Task: estimate the DFT-PBEsol result for the (001) surface of LaAuS2 [Pmma] (5.8 Å film).
Answer: surface formation energy 0.28 J/m²

Task: estimate the DFT-PBEsol result for a Rb2CdFCl3(010) slab [Immm, orthorhombic] (12.9 Å slab).
Answer: surface formation energy 0.21 J/m²